DFT results

## MgRh2In [Fm-3m]
MACE-MPA-0 (machine-learned potential) results
lowest zone-center optical phonon frequency (negative if imaginary): 146.7 cm-1

## Al2 C1 O1 [I-42d, no. 122]
DFT (r2SCAN) results
lowest zone-center optical phonon frequency (negative if imaginary): 280.6 cm-1
directionally averaged lattice thermal conductivity κ_L at 300 K: 43.35 W m-1 K-1
phonon thermal conductivity perpendicular to the c-axis at 300 K: 40.89 W m-1 K-1
lattice thermal conductivity in the c direction at 300 K: 48.26 W m-1 K-1
average lattice thermal conductivity of the isotopically pure crystal at 300 K: 43.42 W m-1 K-1

## Ba2TcH7 [Cm], +2.25% shear strain between [001] and [010]
DFT (PBEsol) results
lowest zone-center optical phonon frequency (negative if imaginary): 59.36 cm-1

## CuHg2AlS4 [I-4]
rev-vdW-DF2 results
remark: doubtful: the result may have an error that comes from the set-up or the analysis
lowest zone-center optical phonon frequency (negative if imaginary): 17.30 cm-1

## Ga1 In2 Lu2 N5 [R-3m, no. 166]
DFT (r2SCAN) results
lowest zone-center optical phonon frequency (negative if imaginary): 55.00 cm-1
ε_∞ (isotropic average): 8.267
polarization-averaged long-wavelength refractive index: 2.875

## Bi1 Na2 O6 Ta1 [R3, no. 146], (0001) biaxial strain, ε = -0.8%
DFT (PBEsol) results
lowest zone-center optical phonon frequency (negative if imaginary): 73.22 cm-1
ε_∞ (isotropic average): 5.869
polarization-averaged long-wavelength refractive index: 2.422
refractive index difference n_e − n_o: 0.059

## Pt5 Sb1 Zr1 [P4/mmm, no. 123]
DFT (PBEsol) results
lowest zone-center optical phonon frequency (negative if imaginary): 81.49 cm-1
basal-plane resistivity due to electron-phonon scattering at 300 K: 40.83 uOhm cm
c-axis electron-phonon resistivity at 300 K: 48.02 uOhm cm
total EPC strength λ: 0.325
300 K electron mean free path: 6.705 nm

## Na2 O4 Te1 [I4/mmm, no. 139]
DFT (r2SCAN) results
lowest zone-center optical phonon frequency (negative if imaginary): 62.53 cm-1
ε_∞ (isotropic average): 3.124
polarization-averaged long-wavelength refractive index: 1.768
refractive index difference n_e − n_o: -0.108